Q: What does PBE+D3(BJ) give for a two-dimensional crystal of GeSSe (space group P3m1) (number of layers: 3)?
A: The cleaving energy is 0.4 J/m².

Q: What does PBE+D3(BJ) give for a two-dimensional crystal of MoSeTe (space group Pmn2_1) (number of layers: 2)?
A: The cleaving energy is 0.6 J/m².

Task: estimate the PBE+D3(BJ) result for a two-dimensional crystal of Sb2Sc2SeTe5 (space group Cm) (1L).
Answer: cleaving energy 0.4 J/m²

Q: What does PBE+rVV10L give for a sheet of SnCuO2 (space group Cm) (1 layer) (remark: doubtful: it includes the strain energy of another functional's geometry)?
A: The cleaving energy is 0.4 J/m².

Q: What does PET-OMAD-S+D3(BJ) (machine-learned potential) give for a two-dimensional crystal of MoSeS (molybdenum sulfoselenide) (space group C2/m) (number of layers: 2)?
A: The cleaving energy is 0.9 J/m².

Task: estimate the PBE+D3(BJ) result for a two-dimensional crystal of MgO3Sn2 (space group Cmme) (1L).
Answer: cleaving energy 0.4 J/m²

Task: estimate the rev-vdW-DF2 result for a two-dimensional crystal of orthorhombic germanium(II) sulfide (number of layers: 2).
Answer: cleaving energy 0.5 J/m²

Task: estimate the DFT-LDA result for a two-dimensional crystal of NbO2 (niobium(IV) oxide) (space group P6_3/mmc) (number of layers: 3).
Answer: cleaving energy 0.1 J/m²

Q: What does PBE+D3(BJ) give for a two-dimensional crystal of HfSeTe (space group Cm) (1L)?
A: The cleaving energy is 0.4 J/m².

Q: What does PBE+D3(BJ) give for a sheet of Hf2TiSnS8 (space group P2/m) (2 layers)?
A: The cleaving energy is 0.4 J/m².

Task: estimate the rVV10 result for a two-dimensional crystal of PbS2Sn (space group Amm2) (number of layers: 3).
Answer: cleaving energy 0.6 J/m²

Task: estimate the PBE+D3(BJ) result for a two-dimensional crystal of CrMoO5S (space group Pm) (1L) (remark: doubtful).
Answer: cleaving energy 0.3 J/m²